With r2SCAN+U+rVV10, we obtain for AgFe2Cl6 (C2, No. 5) a bulk elastic modulus of 17 GPa. Calculations on Th6Mn23-type Lu6Fe23 with r2SCAN+rVV10 yield a bulk elastic modulus of 133 GPa. Calculations on an Ag_Cd center in Cu2CdGeSe2S2 (C2, No. 5) with the study of a defect (r2SCAN, against HSE06's band edges) yield a ΔEf of the defect at midgap under optimal growth conditions for its formation of 0.19 eV. Calculations on the (10-12) surface of hP12-WB2 (P63/mmc) with PBEsol yield a surface energy of 2.70 J/m^2. With r2SCAN, we obtain for Er3Au4Al4 (Immm, No. 71) a bulk elastic modulus of 111 GPa. With HSE06+D3, we obtain for PdAsS (Pbcn, No. 60) a magnetic moment of 0.00 μB/atom. With r2SCAN, we obtain for MnNbSe5 (P21/m, No. 11) a theoretical Eg of 0.00 eV. With HSE06, we obtain for monoclinic RbTaO3 a theoretical smallest direct gap of 5.25 eV and a theoretical band gap with SOC of 5.13 eV. Calculations on Ba8Sr7Bi8CdIn8O48 (P1, No. 1) with HSE06 yield a theoretical density of 7.42 g/cm³ and a decomposition energy ΔEd (compound minus competing phases) of 18 meV per atom. Calculations on Sc4IrIn3 (P4/mmm, No. 123) with PBEsol yield a bulk elastic modulus of 86 GPa. With r2SCAN, we obtain for Mn2FeAl3 (P4/mmm, No. 123) (remark: the magnetic order is undecided) a magnetic moment of 0.50 μB/atom. With r2SCAN, we obtain for the Ti5ON4(010) surface (Immm, No. 71) a surface energy of 1.39 J/m^2. Calculations on 6H-perovskite Ba3InIr2O9 with r2SCAN yield a ΔEf of -2.00 eV atom⁻¹. Calculations on AgIn3As2Te2 (P-4m2, No. 115) with r2SCAN+rVV10 yield an atomic volume of 30.7 Å3/atom. With r2SCAN, we obtain for Sc2ZrO5 (Cmc21, No. 36) an atomic volume of 13.5 Å3/atom. With r2SCAN, we obtain for the La3Pd4Ge4(103) surface (Immm, No. 71) a work function φ of 3.11 eV.